Within r2SCAN+rVV10, free-standing wz-GaN(0001) (bulk space group P6_3mc, thickness of 10 cation layers) (2×2 periodicity, 1 N³⁻ per 35 Å² cell added to the positive termination and stripped from the negative one) (remark: not checked against measurements; unsure, as the film's gap is nearly or fully closed in r2SCAN+rVV10; rough) is found to have an E(triplet) − E(singlet) of 0.9 eV.